* CdZn3S2Se2 (Cmm2): HSE06 hybrid DFT (remark: doubtful: it includes the strain energy of another functional's geometry) ΔEf -0.84 eV atom⁻¹
* KScSSe (R3m): SCAN+rVV10 ΔEf -1.97 eV atom⁻¹
* VCu (P4/mmm, tetragonal): r2SCAN meta-GGA ΔEf 0.13 eV atom⁻¹
* In7NAs3P3 (R3m, rhombohedral): MACE-MPA-0 (machine-learned potential) ΔEf -0.11 eV atom⁻¹
* LaCl3 (P6_3/mmc, hexagonal): r2SCAN meta-GGA ΔEf -2.63 eV atom⁻¹; vs observed: LaCl3 (P63/m): formation enthalpy -1105 kJ/mol (298 K)
* WCo3 (R-3m, rhombohedral): N12 (remark: doubtful: it includes the strain energy of another functional's geometry) ΔEf -0.12 eV atom⁻¹
* CsAgRuCl6 (P312, trigonal): r2SCAN meta-GGA ΔEf -1.05 eV atom⁻¹
* Sc4Pd3Zn (P4/mmm, tetragonal): r2SCAN meta-GGA ΔEf -0.82 eV atom⁻¹
* In3GaAs3Sb (Amm2, orthorhombic): HSE06 hybrid DFT ΔEf -0.33 eV atom⁻¹
* TlCoF3 (P4/mmm, tetragonal): DFT (PBEsol) (remark: doubtful: it relaxed to a cell whose proportions differ from the given one's by over 8%) ΔEf -1.67 eV atom⁻¹
* Mn2FePt2CoAl2 (P-4m2, tetragonal): r2SCAN meta-GGA (remark: doubtful) ΔEf -0.60 eV atom⁻¹
* WNi3 (P4/mmm, tetragonal): DFT (PBEsol) ΔEf 0.04 eV atom⁻¹